{"compound": "Ho8Mg5Ni6", "space_group": "P4/mbm", "system": "face: (0 0 1)", "method": "a learned potential, on slabs that it relaxed and DFT didn't", "mean surface energy of the equilibrium shape, from slabs that a learned potential relaxed and DFT didn't [J/m²]": 1.10, "share of the equilibrium shape on its main form of face, from slabs that a learned potential relaxed and DFT didn't [%]": 43, "flatness of the equilibrium shape, from slabs that a learned potential relaxed and DFT didn't": 1, "elongation of the equilibrium shape, from slabs that a learned potential relaxed and DFT didn't": 1.26, "sphericity of the equilibrium shape, from slabs that a learned potential relaxed and DFT didn't": 0.94, "share of the equilibrium shape on {001}, from slabs that a learned potential relaxed and DFT didn't [%]": 1}
{"compound": "Hf5BN3", "space_group": "No. 166", "method": "a learned potential, on slabs that it relaxed and DFT didn't", "mean surface energy of the equilibrium shape, from slabs that a learned potential relaxed and DFT didn't [J/m²]": 2.07, "share of the equilibrium shape on its main form of face, from slabs that a learned potential relaxed and DFT didn't [%]": 80, "flatness of the equilibrium shape, from slabs that a learned potential relaxed and DFT didn't": 1.02, "elongation of the equilibrium shape, from slabs that a learned potential relaxed and DFT didn't": 1, "sphericity of the equilibrium shape, from slabs that a learned potential relaxed and DFT didn't": 0.87}
{"compound": "KSn2Sb2", "space_group": "R-3m", "method": "a learned potential, on slabs that it relaxed and DFT didn't", "mean surface energy of the equilibrium shape, from slabs that a learned potential relaxed and DFT didn't [J/m²]": 0.46, "share of the equilibrium shape on its main form of face, from slabs that a learned potential relaxed and DFT didn't [%]": 62, "flatness of the equilibrium shape, from slabs that a learned potential relaxed and DFT didn't": 1, "elongation of the equilibrium shape, from slabs that a learned potential relaxed and DFT didn't": 1.11, "sphericity of the equilibrium shape, from slabs that a learned potential relaxed and DFT didn't": 0.95}
{"compound": "TlBiMoO5", "space_group": "C2/m", "method": "a learned potential, on slabs that it relaxed and DFT didn't", "mean surface energy of the equilibrium shape, from slabs that a learned potential relaxed and DFT didn't [J/m²]": 0.34, "share of the equilibrium shape on its main form of face, from slabs that a learned potential relaxed and DFT didn't [%]": 43, "flatness of the equilibrium shape, from slabs that a learned potential relaxed and DFT didn't": 1.21, "elongation of the equilibrium shape, from slabs that a learned potential relaxed and DFT didn't": 1.1, "sphericity of the equilibrium shape, from slabs that a learned potential relaxed and DFT didn't": 0.92}